First-principles data

Compound  Space group  Case  Method  Remark  Formation energy in the -1 charge state with the Fermi level at the valence band maximum [eV]
ZnRh2O4  Fd-3m  N on O's site, in the growth that favours it most  r2SCAN with HSE06 band edges  further charges may be stable  3.60